Computed values

cubic Li2O in Fm-3m, No. 225, uniaxially strained by +0.5% along [001] | DFT-PBEsol | strain energy per atom 0.039 meV atom⁻¹ | uniaxial stress (tension positive) 1.022 GPa
tetragonal FeLa3Sb in P4mm, No. 99 | SCAN | formation energy -0.52 eV/atom
tetragonal F4Pd in I41md, No. 109 | DFT-r2SCAN | formation energy -1.36 eV/atom
orthorhombic O5PbTi2 in Pmmn, No. 59, under 6 GPa | optB88-vdW | theoretical E_gap 1.71 eV